monoclinic HfO$_{2}$, H$_{\mathrm{i}}$–In$_{\mathrm{Hf}}$ pair, charge +1, spin 1/2, about C1 symmetry, nucleus: O with 3 Hf at 2.17 to 2.27 Å and 1 In at 2.19 Å, 2.61 Å from the atom with the most spin by r2SCAN on HSE06 geometries -> quadrupole coupling eQVzz/h of ¹⁷O -1.37 MHz, net spin on the atom (in its Voronoi cell) 0.026 electrons